Q: What does B3LYP-D4/C-PCM with no outer waters give for aqueous [Sr(C6H4O2)(OH)(H2O)6]⁻ (distorted capped square antiprismatic, singlet, ligand bound by 2 phenolic O; ligand, in any protonation state: catecholate)?
A: The shortest bond length from Sr to the ligand's phenolic O is 2.518 Å, the longest bond length from Sr to the ligand's phenolic O is 2.686 Å, the shortest strontium–water bond length is 2.649 Å, the Sr–H2O bond length (max) is 2.746 Å and the Sr–O distance to the hydroxido ligand is 2.660 Å.